| Compound | Space group | System | Theory | Remark | Result | observed |
|---|---|---|---|---|---|---|
| HfVSi4 | Amm2 | - | PET-OMAD-S (machine-learned potential) | - | mean atomic volume 14.3 A^3/atom | - |
| Ca2TiRuO6 | I4/m | - | MACE-MPA-0 (machine-learned potential) | - | mean atomic volume 11.7 A^3/atom | - |
| Mn3S2Te | P3m1 | - | SevenNet-0 (machine-learned potential) | not the ground state; without LO-TO splitting | highest phonon wavenumber at q = 0 (without LO–TO splitting) 290 cm⁻¹ | - |
| SnSiO4 | F-43m | - | HSEsol | - | calculated smallest direct gap 4.851 eV | - |
| SrSc2HfO6 | Pmc21 | - | r²SCAN | doubtful: it includes the strain energy of another functional's geometry | enthalpy of formation -3.64 eV atom⁻¹ | - |
| TeCrO6 | Pm | - | PET-OMAD-S+D3(BJ) (machine-learned potential) | - | wavenumber of the lowest-lying optical phonon at the Brillouin zone centre (negative if imaginary) 54.33 cm⁻¹ | - |
| PbHgSeTe | R3m | - | AM05 | - | enthalpy of formation -0.31 eV atom⁻¹ | - |
| γ-CuI | F-43m | -0.75% biaxial strain in the (111) plane | GGA-PBEsol | - | hole conductivity effective mass (directional harmonic mean) 0.390 m_0; strain energy Es 0.897 meV/atom; average in-plane stress (tensile positive) -0.667 GPa | unstrained CuI (F-43m): hole mass 1.4 m_e (from emission band temperature shift, exciton-electron collision emission) |
| Cd2HgS3 | P3m1 | -1% biaxial strain in the (0001) plane | PET-OMAD-S (machine-learned potential) | without LO-TO splitting | highest phonon wavenumber at q = 0 (without LO–TO splitting) 293 cm⁻¹ | - |
| ScIn2AlO6 | R3 | - | BLYP | - | me* 0.33 m_0 | - |
| TiMo2ReS8 | Imm2 | - | r2SCAN+rVV10 | - | calculated energy gap 0.00 eV | - |
| RbN2 | I4/mmm | - | DFT-LDA | - | mean atomic volume 19.3 A^3/atom | - |
| Sc3TlC | Pm-3m | - | SCAN | - | mean atomic volume 18.5 A^3/atom | - |
| LiGd4Sn15 | R-3m | - | PBE+U | - | highest spin magnetic moment among all atomic sites 6.940 μ_B | - |
| PtNiAgCu5 | Pmm2 | -0.75% uniaxial strain along [001] | GGA-PBE | - | mean atomic volume 13.0 A^3/atom | - |
| Sb | Fm-3m | - | r2SCAN+rVV10 | - | electronic density of states near the Fermi level (within about 0.2 eV) 0.674 states/eV per atom; mean Fermi speed 14.35 10⁵ m/s | - |